First-principles data

CdIn2SiAs4 (space group I-42m), neutral In-on-Si antisite, 32-atom cell, from the pure elements
functional: r2SCAN
ΔE_f: 0.5 eV

NbRhCo2 (space group P4/mmm), neutral Nb antisite on the Rh site, 32-atom supercell, elemental reference states
functional: PBEsol
ΔE_f: 1.4 eV

Sr3Al2SnGe (space group Imm2), neutral Al-on-Sn antisite, 35-atom cell, from the pure elements
functional: PET-OMat-S (machine-learned potential)
ΔE_f: 1.0 eV

HfRh6Ga (space group P4/mmm), neutral O interstitial, 32-atom cell, from the pure elements
functional: TM
remark: doubtful: it includes the strain energy of another functional's geometry
ΔE_f: -1.0 eV

MgMnSi (space group P4/nmm), neutral missing Mn atom, 24-atom supercell, elemental reference states
functional: HSE06
remark: doubtful: it includes the strain energy of another functional's geometry
ΔE_f: 1.3 eV

ordered InTe0.25Se0.375S0.375 (space group Pm), neutral missing In atom (site 4 of 8), 32-atom supercell, elemental reference states
functional: HSE06+D3(BJ)
remark: doubtful: it includes the strain energy of another functional's geometry
ΔE_f: 2.8 eV

As2SSe2 (space group P-1), neutral S antisite on the As site (next to 3 Se), 50-atom supercell, elemental reference states
functional: rVV10
ΔE_f: 0.6 eV

Ba2Au3Zn4Sn (space group C222), neutral Zn antisite on the Au site (4-fold site), 30-atom supercell, elemental reference states
functional: r2SCAN+SOC
remark: doubtful: it includes the strain energy of another functional's geometry
ΔE_f: 0.6 eV

chalcopyrite CuTlS2 (space group I-42d), neutral missing S atom, 32-atom supercell, elemental reference states
functional: optB86b-vdW
remark: doubtful: it includes the strain energy of another functional's geometry
ΔE_f: 0.9 eV

In7P2Sb5 (space group P1), neutral missing Sb atom (site 4 of 5), 28-atom supercell, elemental reference states
functional: PBEsol
ΔE_f: 2.0 eV

Zr2TiNb3N6 (space group P3m1), neutral missing N atom (site 1 of 6), 48-atom supercell, elemental reference states
functional: PET-OMAD-S (machine-learned potential)
ΔE_f: 2.9 eV

CaLa6Te8 (space group I4/mmm), neutral Ca-on-La antisite, 30-atom cell, from the pure elements
functional: mBEEF
remark: doubtful: it includes the strain energy of another functional's geometry
ΔE_f: 0.0 eV

MgAg2Sn (space group P4/mmm), neutral Sn antisite on the Ag site, 32-atom supercell, elemental reference states
functional: HSE06
remark: doubtful: it includes the strain energy of another functional's geometry
ΔE_f: 0.8 eV

Y5S7 (space group C2/m), neutral missing S atom (site 4 of 4), S-rich limit, 36-atom supercell
functional: PBEsol
ΔE_f: 4.4 eV

CaLa3Se4 (space group Pm-3m), neutral Ca vacancy, 32-atom cell, from the pure elements
functional: PBEsol
ΔE_f: 1.7 eV

Sc4PdAu2Ga (space group R-3m), neutral Sc antisite on the Pd site, 32-atom supercell, elemental reference states
functional: PBEsol
ΔE_f: 2.4 eV